α-cristobalite SiO2(101) with 4.9 × 10¹⁴ NH2 cm⁻², etch step (*O)SiF3 + HF(g) + H2O(g) → *OH + H2O(g) + SiF4(g) (HF breaking the last Si-O back bond, with H2O as the proton's relay; once the site has reacted with 2 HF), 1.63 nm² cell | r2SCAN+rVV10 (remark: the saddle covers only a later part of the step; the surface is metastable, as it has a lower form) | Si-F distance at the transition state (a bond that the reaction forms): 1.66 Å | O-H distance at the TS (shorter of the two bonds formed): 0.98 Å | O···H distance in the TS, longer of the two bonds that form: 1.36 Å | scissile F–H bond length in the transition structure: 2.03 Å | scissile O–H bond length in the transition structure: 1.12 Å | scissile Si–O bond length in the transition structure: 1.78 Å
clean Ge(100)-p(2×2) surface with asymmetric dimers, surface Ge atom (bonded to 3 Ge, and to Mg of the adsorbate; 0.3 Å below the adsorbate-free surface's top heavy atom) beside intact adsorbed MgCp2, coverage 0.78 per nm² | r2SCAN+rVV10 (remark: partly dissociated, with a bond stretched by over 18%) | d_min(Ge–Ge): 2.46 Å | longest Ge–Ge bond: 2.49 Å | Ge–Mg(ads) bond length: 2.57 Å
surface reaction Mo(PF3)6(ads) → Mo(PF3)5(ads) + PF3(ads) on Mo/N-terminated β-Mo2N(001) | optB88-vdW//rev-vdW-DF2 (remark: the same calculation in rev-vdW-DF2 missed its lab check; a lower path, on which other bonds change too, may exist; only an estimate, as no saddle converged; further bonds break past the saddle) | activation energy (Ea) relative to the adsorbed reactant state: 0.66 eV | apparent activation energy relative to the gas-phase reactant: -0.16 eV
Ti(N(CH3)2)2Cl2 adsorbed on Al-terminated γ-TiAl(110) precovered with 7.3 Cl per nm², 1.37 nm² cell | rev-vdW-DF2 (remark: this method missed its lab check on clean surfaces; the surface itself rearranges; the layer rearranges into a lower form than its reference; the layer has a lower arrangement that the search missed; the search may have missed a lower arrangement of the layer; may include a further rebuilding of the surface; the layer is metastable) | E_ads (negative if bound): -0.88 eV